We ran AM05 on VY2AsO8 (#82) (remark: doubtful: it includes the strain energy of another functional's geometry) and found that its energy relative to the composition-weighted average of YVO4 and YAsO4 in their I41/a forms is -1.944 meV per atom.